Simulation summary

Au3Cu2Pd8 in P2/m; r²SCAN; ħω_p: 3.56 eV; vF,rms: 2.76 ×10⁵ m/s; resistivity–mean free path product (ρλ): 13.6 ×10⁻¹⁶ Ω m²; minimum plasma frequency: 2.99 eV; maximum Drude plasma frequency: 3.97 eV; best-axis ρλ: 10.4 ×10⁻¹⁶ Ω m²
AlCo2Tb2 in Immm; r²SCAN; ħω_p: 2.31 eV; vF,rms: 2.37 ×10⁵ m/s; resistivity–mean free path product (ρλ): 23.7 ×10⁻¹⁶ Ω m²; minimum plasma frequency: 2.24 eV; maximum Drude plasma frequency: 2.39 eV; best-axis ρλ: 22.7 ×10⁻¹⁶ Ω m²
ScZr2Fe in Pnma; r²SCAN; ħω_p: 1.58 eV; vF,rms: 1.35 ×10⁵ m/s; resistivity–mean free path product (ρλ): 29.0 ×10⁻¹⁶ Ω m²; minimum plasma frequency: 1.37 eV; maximum Drude plasma frequency: 1.71 eV; best-axis ρλ: 25.3 ×10⁻¹⁶ Ω m²
GaTaNi2 in P63/mmc; r²SCAN; ħω_p: 2.92 eV; vF,rms: 2.84 ×10⁵ m/s; resistivity–mean free path product (ρλ): 19.3 ×10⁻¹⁶ Ω m²; minimum plasma frequency: 2.22 eV; maximum Drude plasma frequency: 3.21 eV; best-axis ρλ: 16.8 ×10⁻¹⁶ Ω m²
Bi2ZnBa7O2 in I4/mmm; r²SCAN+rVV10; ħω_p: 0.83 eV; vF,rms: 2.38 ×10⁵ m/s; resistivity–mean free path product (ρλ): 190 ×10⁻¹⁶ Ω m²; minimum plasma frequency: 0.71 eV; maximum Drude plasma frequency: 0.89 eV; best-axis ρλ: 179 ×10⁻¹⁶ Ω m²
Y3Pd2Sn4 in C2/m; r²SCAN; ħω_p: 3.15 eV; vF,rms: 4.01 ×10⁵ m/s; resistivity–mean free path product (ρλ): 21.9 ×10⁻¹⁶ Ω m²; minimum plasma frequency: 2.68 eV; maximum Drude plasma frequency: 3.53 eV; best-axis ρλ: 18.1 ×10⁻¹⁶ Ω m²
NbHf2C3 in Pnma; r²SCAN; ħω_p: 4.47 eV; vF,rms: 6.40 ×10⁵ m/s; resistivity–mean free path product (ρλ): 16.4 ×10⁻¹⁶ Ω m²; minimum plasma frequency: 4.00 eV; maximum Drude plasma frequency: 4.88 eV; best-axis ρλ: 14.0 ×10⁻¹⁶ Ω m²
CaRh4Sb12 in Im-3; r²SCAN; ħω_p: 1.74 eV; vF,rms: 2.78 ×10⁵ m/s; resistivity–mean free path product (ρλ): 50.0 ×10⁻¹⁶ Ω m²
ZnNi2Tb2 in Immm; r²SCAN; ħω_p: 3.85 eV; vF,rms: 4.31 ×10⁵ m/s; resistivity–mean free path product (ρλ): 15.3 ×10⁻¹⁶ Ω m²; minimum plasma frequency: 2.94 eV; maximum Drude plasma frequency: 5.12 eV; best-axis ρλ: 9.66 ×10⁻¹⁶ Ω m²
NbTa10 in C2/m; r²SCAN; ħω_p: 7.41 eV; vF,rms: 5.53 ×10⁵ m/s; resistivity–mean free path product (ρλ): 5.20 ×10⁻¹⁶ Ω m²; minimum plasma frequency: 6.83 eV; maximum Drude plasma frequency: 8.13 eV; best-axis ρλ: 4.22 ×10⁻¹⁶ Ω m²
Sn6PdBa in P4/mmm; r²SCAN; ħω_p: 4.24 eV; vF,rms: 5.81 ×10⁵ m/s; resistivity–mean free path product (ρλ): 17.9 ×10⁻¹⁶ Ω m²; minimum plasma frequency: 4.19 eV; maximum Drude plasma frequency: 4.33 eV; best-axis ρλ: 15.4 ×10⁻¹⁶ Ω m²
Mn3Cu3Te8 in R-3m; r²SCAN; ħω_p: 3.38 eV; vF,rms: 4.33 ×10⁵ m/s; resistivity–mean free path product (ρλ): 20.2 ×10⁻¹⁶ Ω m²; minimum plasma frequency: 3.37 eV; maximum Drude plasma frequency: 3.39 eV; best-axis ρλ: 20.1 ×10⁻¹⁶ Ω m²
Al3Ag4Ca2 in Cmce; r²SCAN; ħω_p: 4.14 eV; vF,rms: 5.92 ×10⁵ m/s; resistivity–mean free path product (ρλ): 18.6 ×10⁻¹⁶ Ω m²; minimum plasma frequency: 3.67 eV; maximum Drude plasma frequency: 4.43 eV; best-axis ρλ: 17.1 ×10⁻¹⁶ Ω m²
anti-Th3P4-type Bi3Pr4; r²SCAN+rVV10; ħω_p: 1.46 eV; vF,rms: 1.72 ×10⁵ m/s; resistivity–mean free path product (ρλ): 45.7 ×10⁻¹⁶ Ω m²; transport spin polarisation: 23 %
PtRhSr2Ba6 in Fm-3m; r²SCAN; ħω_p: 2.45 eV; vF,rms: 3.42 ×10⁵ m/s; resistivity–mean free path product (ρλ): 29.5 ×10⁻¹⁶ Ω m²
Pt7Ni5 in Pmm2; r²SCAN; ħω_p: 5.29 eV; vF,rms: 4.98 ×10⁵ m/s; resistivity–mean free path product (ρλ): 10.5 ×10⁻¹⁶ Ω m²; minimum plasma frequency: 3.89 eV; maximum Drude plasma frequency: 6.80 eV; best-axis ρλ: 6.35 ×10⁻¹⁶ Ω m²
Sn3La5Se in P63/mcm; r²SCAN; ħω_p: 1.23 eV; vF,rms: 2.04 ×10⁵ m/s; resistivity–mean free path product (ρλ): 71.4 ×10⁻¹⁶ Ω m²; minimum plasma frequency: 1.09 eV; maximum Drude plasma frequency: 1.47 eV; best-axis ρλ: 51.5 ×10⁻¹⁶ Ω m²
NbTi2S6 in C2/m; r²SCAN+rVV10; ħω_p: 2.76 eV; vF,rms: 4.09 ×10⁵ m/s; resistivity–mean free path product (ρλ): 27.8 ×10⁻¹⁶ Ω m²; minimum plasma frequency: 1.15 eV; maximum Drude plasma frequency: 3.56 eV; best-axis ρλ: 17.9 ×10⁻¹⁶ Ω m²
Pt2Au2Zn3 in C2/m; r²SCAN; ħω_p: 6.64 eV; vF,rms: 10.5 ×10⁵ m/s; resistivity–mean free path product (ρλ): 12.2 ×10⁻¹⁶ Ω m²; minimum plasma frequency: 6.10 eV; maximum Drude plasma frequency: 7.17 eV; best-axis ρλ: 10.2 ×10⁻¹⁶ Ω m²
Hg2Tl6Te3 in P-1; r²SCAN+rVV10; ħω_p: 0.93 eV; vF,rms: 3.34 ×10⁵ m/s; resistivity–mean free path product (ρλ): 199 ×10⁻¹⁶ Ω m²; minimum plasma frequency: 0.54 eV; maximum Drude plasma frequency: 1.08 eV; best-axis ρλ: 154 ×10⁻¹⁶ Ω m²
YThPt6 in P4/mmm; r²SCAN; ħω_p: 4.06 eV; vF,rms: 5.51 ×10⁵ m/s; resistivity–mean free path product (ρλ): 20.5 ×10⁻¹⁶ Ω m²; minimum plasma frequency: 3.47 eV; maximum Drude plasma frequency: 4.32 eV; best-axis ρλ: 19.1 ×10⁻¹⁶ Ω m²
Hf2NiN in Cmcm; r²SCAN; ħω_p: 3.94 eV; vF,rms: 3.97 ×10⁵ m/s; resistivity–mean free path product (ρλ): 14.0 ×10⁻¹⁶ Ω m²; minimum plasma frequency: 3.37 eV; maximum Drude plasma frequency: 4.36 eV; best-axis ρλ: 12.2 ×10⁻¹⁶ Ω m²
Ba3Pd2Bi7 in Cmmm; r²SCAN+rVV10; ħω_p: 3.61 eV; vF,rms: 5.12 ×10⁵ m/s; resistivity–mean free path product (ρλ): 20.8 ×10⁻¹⁶ Ω m²; minimum plasma frequency: 1.73 eV; maximum Drude plasma frequency: 4.34 eV; best-axis ρλ: 15.2 ×10⁻¹⁶ Ω m²
Al9Ir3Sr2 in C2/c; r²SCAN; ħω_p: 3.13 eV; vF,rms: 4.27 ×10⁵ m/s; resistivity–mean free path product (ρλ): 23.1 ×10⁻¹⁶ Ω m²; minimum plasma frequency: 1.86 eV; maximum Drude plasma frequency: 3.73 eV; best-axis ρλ: 17.6 ×10⁻¹⁶ Ω m²
Ca2Au3InGe4 in P-4m2; r²SCAN; ħω_p: 4.20 eV; vF,rms: 7.69 ×10⁵ m/s; resistivity–mean free path product (ρλ): 22.6 ×10⁻¹⁶ Ω m²; minimum plasma frequency: 2.89 eV; maximum Drude plasma frequency: 4.72 eV; best-axis ρλ: 18.6 ×10⁻¹⁶ Ω m²
ZnTi4C2Sb in P-6m2; r²SCAN; ħω_p: 3.65 eV; vF,rms: 3.92 ×10⁵ m/s; resistivity–mean free path product (ρλ): 15.6 ×10⁻¹⁶ Ω m²; minimum plasma frequency: 1.66 eV; maximum Drude plasma frequency: 4.31 eV; best-axis ρλ: 11.5 ×10⁻¹⁶ Ω m²
Bi2AgSr2 in C2/m; r²SCAN+rVV10; ħω_p: 1.60 eV; vF,rms: 4.88 ×10⁵ m/s; resistivity–mean free path product (ρλ): 108 ×10⁻¹⁶ Ω m²; minimum plasma frequency: 0.92 eV; maximum Drude plasma frequency: 2.23 eV; best-axis ρλ: 60.3 ×10⁻¹⁶ Ω m²
HfY6S8 in Fm-3m; r²SCAN; ħω_p: 4.12 eV; vF,rms: 5.51 ×10⁵ m/s; resistivity–mean free path product (ρλ): 17.8 ×10⁻¹⁶ Ω m²
GaZnBa in P-1; r²SCAN; ħω_p: 2.12 eV; vF,rms: 3.59 ×10⁵ m/s; resistivity–mean free path product (ρλ): 42.6 ×10⁻¹⁶ Ω m²; minimum plasma frequency: 1.82 eV; maximum Drude plasma frequency: 2.42 eV; best-axis ρλ: 33.5 ×10⁻¹⁶ Ω m²
Y3CSe2 in Immm; r²SCAN; ħω_p: 3.75 eV; vF,rms: 6.44 ×10⁵ m/s; resistivity–mean free path product (ρλ): 23.2 ×10⁻¹⁶ Ω m²; minimum plasma frequency: 3.11 eV; maximum Drude plasma frequency: 4.31 eV; best-axis ρλ: 18.5 ×10⁻¹⁶ Ω m²
In3Nb12Si in Pmmm; r²SCAN; ħω_p: 3.00 eV; vF,rms: 2.13 ×10⁵ m/s; resistivity–mean free path product (ρλ): 13.2 ×10⁻¹⁶ Ω m²; minimum plasma frequency: 2.81 eV; maximum Drude plasma frequency: 3.12 eV; best-axis ρλ: 12.3 ×10⁻¹⁶ Ω m²
Cu3Pd12Rh in P4/mmm; r²SCAN; ħω_p: 4.83 eV; vF,rms: 3.54 ×10⁵ m/s; resistivity–mean free path product (ρλ): 9.56 ×10⁻¹⁶ Ω m²; minimum plasma frequency: 4.23 eV; maximum Drude plasma frequency: 5.10 eV; best-axis ρλ: 8.54 ×10⁻¹⁶ Ω m²